First-principles data

When Pt2HfS6 (space group P-31m, #162) is calculated with rev-vdW-DF2 (remark: without LO-TO splitting), the top zone-centre optical mode is 335 cm-1.
When ZrPbS3 (space group Pm-3m, #221) is calculated with GGA-PBEsol (remark: without LO-TO splitting), the top zone-centre optical mode is 363 cm-1.
We ran SOGGA on SrGeCl6 (space group R-3m, #166) (remark: doubtful: it relaxed to a cell whose proportions differ from the given one's by over 8%; without LO-TO splitting) and found that its top zone-centre optical mode is 306 cm-1.
When WCdMg3O6 (space group R3m, #160) is calculated with PET-OMat-S (machine-learned potential) (remark: without LO-TO splitting), the top zone-centre optical mode is 627 cm-1.
When Cd2SrAs2 (space group P-3m1, #164) is calculated with r²SCAN (remark: without LO-TO splitting), the top zone-centre optical mode is 166 cm-1.
When Cs2PoBr6 (space group Fm-3m, #225) is calculated with r²SCAN (remark: without LO-TO splitting), the top zone-centre optical mode is 174 cm-1.
When ordered Cs0.5K1.5S (space group P-4m2, #115) is calculated with SevenNet-0 (machine-learned potential) (remark: without LO-TO splitting), the top zone-centre optical mode is 153 cm-1.
When Al2AgAsSe2 (space group I-4m2, #119) is calculated with WC (remark: without LO-TO splitting), the top zone-centre optical mode is 399 cm-1.
When SiClF3 (space group Cmc21, #36) (at 4 GPa) is calculated with r2SCAN+D3(BJ) (remark: without LO-TO splitting), the top zone-centre optical mode is 996 cm-1.
We ran r2SCAN+D3(BJ) on C22H14N2 (space group P21/c, #14) (at 4.5 GPa) (remark: without LO-TO splitting) and found that its top zone-centre optical mode is 3553 cm-1.
We ran PET-OMAD-S (machine-learned potential) on SnAl2ZnLa (space group I4mm, #107) (remark: without LO-TO splitting) and found that its top zone-centre optical mode is 271 cm-1.
We ran HSEsol on Cu2Ta (space group I4/mmm, #139) (remark: without LO-TO splitting) and found that its top zone-centre optical mode is 228 cm-1.
We ran PET-OMat-S (machine-learned potential) on Cd3MgSe3Te (space group Amm2, #38) (remark: without LO-TO splitting) and found that its top zone-centre optical mode is 243 cm-1.
We ran MACE-MPA-0 (machine-learned potential) on GaCoMgO4 (space group Imma, #74) (remark: without LO-TO splitting) and found that its top zone-centre optical mode is 629 cm-1.
We ran GGA-PBEsol on Ga5Ru2Sr (space group Immm, #71) (remark: without LO-TO splitting) and found that its top zone-centre optical mode is 308 cm-1.
When A15 PbV3 is calculated with LDA (remark: without LO-TO splitting), the top zone-centre optical mode is 246 cm-1.